Simulation summary

crystal	space group	method	result
TlCrCl3	Cc, monoclinic	r2SCAN+U+rVV10	largest altermagnetic band splitting 0.21 eV; mean altermagnetic band splitting 0.066 eV; energy gain of the most stable altermagnetic configuration over the lowest non-altermagnetic one 17.4 meV per magnetic atom
CoCrO(PO4)	C2/c, monoclinic	r2SCAN+U	largest altermagnetic band splitting 0.53 eV
FeTiF7	I4122, tetragonal	r2SCAN+U	largest altermagnetic band splitting 0.04 eV; energy gain of the most stable altermagnetic configuration over the lowest non-altermagnetic one 0.7 meV per magnetic atom
KTiF3	R-3c, rhombohedral	r2SCAN+U	largest altermagnetic band splitting 0.01 eV
MnGeP2	I-42d, tetragonal	r2SCAN+rVV10	largest altermagnetic band splitting 0.34 eV; mean altermagnetic band splitting 0.044 eV; energy gain of the most stable altermagnetic configuration over the lowest non-altermagnetic one 83.4 meV per magnetic atom
LiNi4FeF12	I41md, tetragonal	r2SCAN+U	largest altermagnetic band splitting 0.19 eV; mean altermagnetic band splitting 0.032 eV; energy gain of the most stable altermagnetic configuration over the lowest non-altermagnetic one 3.9 meV per magnetic atom
TlCuMnTe2	Cc, monoclinic	r²SCAN	largest altermagnetic band splitting 0.28 eV; mean altermagnetic band splitting 0.045 eV; energy gain of the most stable altermagnetic configuration over the lowest non-altermagnetic one 19.2 meV per magnetic atom
RbMn2TaS4	Cm, monoclinic	r2SCAN+rVV10	largest altermagnetic band splitting 0.71 eV; mean altermagnetic band splitting 0.260 eV; energy gain of the most stable altermagnetic configuration over the lowest non-altermagnetic one -0.1 meV per magnetic atom
Ni2CrO5	I41/amd, tetragonal	r2SCAN+U	largest altermagnetic band splitting 0.29 eV; mean altermagnetic band splitting 0.064 eV; energy gain of the most stable altermagnetic configuration over the lowest non-altermagnetic one 23.0 meV per magnetic atom
LiCuMnSe2	I-4, tetragonal	r²SCAN	largest altermagnetic band splitting 0.36 eV; mean altermagnetic band splitting 0.085 eV; energy gain of the most stable altermagnetic configuration over the lowest non-altermagnetic one 3.1 meV per magnetic atom
AgMn2F5	Imm2, orthorhombic	r2SCAN+U	largest altermagnetic band splitting 0.23 eV; mean altermagnetic band splitting 0.025 eV; energy gain of the most stable altermagnetic configuration over the lowest non-altermagnetic one 3.3 meV per magnetic atom
Fe2SeI4	C2, monoclinic	r²SCAN	largest altermagnetic band splitting 0.31 eV; mean altermagnetic band splitting 0.059 eV; energy gain of the most stable altermagnetic configuration over the lowest non-altermagnetic one 4.2 meV per magnetic atom
Ni2PtO4	Cmmm, orthorhombic	r2SCAN+U	largest altermagnetic band splitting 0.78 eV; mean altermagnetic band splitting 0.080 eV; energy gain of the most stable altermagnetic configuration over the lowest non-altermagnetic one 1.1 meV per magnetic atom
CrIClF	Fddd, orthorhombic	r2SCAN+U	largest altermagnetic band splitting 0.14 eV; mean altermagnetic band splitting 0.022 eV; energy gain of the most stable altermagnetic configuration over the lowest non-altermagnetic one 12.7 meV per magnetic atom
CaCrO3	Pnma, orthorhombic	r2SCAN+U	largest altermagnetic band splitting 0.14 eV; mean altermagnetic band splitting 0.012 eV; energy gain of the most stable altermagnetic configuration over the lowest non-altermagnetic one 0.0 meV per magnetic atom
AgMnCl3	R32, rhombohedral	r2SCAN+rVV10	largest altermagnetic band splitting 0.13 eV; energy gain of the most stable altermagnetic configuration over the lowest non-altermagnetic one 3.0 meV per magnetic atom